First-principles data

ZrTiGeSi3 (C2, No. 5), (100) facet, 10.9 Å film; PET-OMat-S (machine-learned potential); surface energy per unit area: 1.44 J/m2
AuSn2 (Fm-3m, No. 225), (111) facet, 3.9 Å film; DFT-LDA (remark: doubtful: it includes the strain energy of another functional's geometry); surface energy per unit area: 0.54 J/m2
TaN (tantalum mononitride) (P-6m2, No. 187), (11-20) facet, 8.7 Å film; DFT (PBE); surface energy per unit area: 3.10 J/m2
TiNiSi2 (Pmn21, No. 31), (100) facet, 7.6 Å film; r2SCAN meta-GGA (remark: doubtful: it includes the strain energy of another functional's geometry); surface energy per unit area: 1.49 J/m2
hexagonal gallium(III) phosphide, (11-20) facet, 5.7 Å film; rSCAN (remark: doubtful: it includes the strain energy of another functional's geometry); surface energy per unit area: 0.85 J/m2 [expt.: GaP (F-43m): surface energy = 2.6 J/m² (single crystal, (100) face, indentation bend fracture)]
CsAsF6 (cesium hexafluoroarsenate) (R-3, No. 148), (11-20) facet, 7.4 Å film; r2SCAN meta-GGA; surface energy per unit area: 0.10 J/m2
TiSiO4 (titanium orthosilicate) (Cmmm, No. 65), (100) facet, 6.3 Å film; SevenNet-l3i5 (machine-learned potential); surface energy per unit area: 0.41 J/m2
layered perovskite Sr2VO4, (001) facet, 6.3 Å film; AM05 (remark: doubtful: it includes the strain energy of another functional's geometry); surface energy per unit area: 0.70 J/m2
WMoN2 (P-6m2), (11-20) surface, 8.5 Å film; DFT (PBEsol); surface energy per unit area: 2.17 J/m2
gamma-TaNO, (001) facet, 6.4 Å film; DFT (PBE) (remark: doubtful: it includes the strain energy of another functional's geometry); surface energy per unit area: 1.04 J/m2
NbRu2Al (Fm-3m, No. 225), (110) facet, 8.7 Å film; DFT (PBE); surface energy per unit area: 2.52 J/m2
Mo3Ni (Pm-3m, No. 221), (111) facet, 4.4 Å film; EAM (force field); surface energy per unit area: 1.71 J/m2
ordered Sn0.5Ge0.5O2 (I41/a, No. 88), (001) facet, 5.5 Å film; PBEsol+D3 (remark: doubtful: it includes the strain energy of another functional's geometry); surface energy per unit area: 1.15 J/m2
RuCuAl4 (R-3m), (11-20) surface, 6.1 Å film; MACE-MPA-0 (machine-learned potential); surface energy per unit area: 1.15 J/m2
Ti2CN (P4/mmm, No. 123), (110) facet, 4.2 Å film; DFT-LDA (remark: doubtful: it includes the strain energy of another functional's geometry); surface energy per unit area: 2.11 J/m2
Mg3P2 (magnesium phosphide) (P-3m1, No. 164), (11-20) facet, 12.4 Å film; PET-OMat-S (machine-learned potential); surface energy per unit area: 0.84 J/m2
dhcp aluminum, (0001) facet, 7.1 Å film; EAM (force field); surface energy per unit area: 0.58 J/m2 [expt.: Al (Fm-3m): mean surface energy = 1.1 J/m² (300 K, approximate)]
TiMoN (I41md, No. 109), (110) facet, 5.9 Å film; DFT (PBEsol); surface energy per unit area: 2.96 J/m2
Zr2NC (R-3m, No. 166), (11-20) facet, 4.9 Å film; PW91; surface energy per unit area: 3.20 J/m2
SnS2 (tin(IV) sulfide) (I-42d, No. 122), (110) facet, 7.8 Å film; MS2 (remark: doubtful: it includes the strain energy of another functional's geometry); surface energy per unit area: 0.60 J/m2
CsRbGa2S4 (C2, No. 5), (100) facet, 17.7 Å film; DFT (PBE); surface energy per unit area: 0.16 J/m2
Fe3PtNi2 (C2/m), (100) surface, 15.3 Å film; EAM (force field); surface energy per unit area: 2.14 J/m2
Hf2ZrC3 (Immm), (001) surface, 19.5 Å film; MACE-MPA-0 (machine-learned potential); surface energy per unit area: 3.27 J/m2
9R-ZnS (R3m), (11-20) surface, 7.7 Å film; RPBE+U (remark: doubtful: it includes the strain energy of another functional's geometry); surface energy per unit area: 0.30 J/m2